First-principles data

Compound  System  Functional  Remark  C_Q(⁶⁷Zn) [MHz]
amorphous InGaZnO4 generated with a cooling rate of 270 K/ps  Zn atom (bonded to 4 O; 2.40 Å from the defect) at interstitial H (charge -1; as a hydroxyl; nearest metals Zn at 2.4 Å, Ga at 2.4 Å, Ga at 2.5 Å, In at 2.7 Å and Zn at 2.7 Å)  HSE06 on r2SCAN geometries  such values missed their lab check; a learned potential made the glass; the structure isn't a minimum in HSE06; it may ionize in a larger cell; metals trap two of the electrons, and in HSE06 such forms are almost never as stable as charge +1  -15.4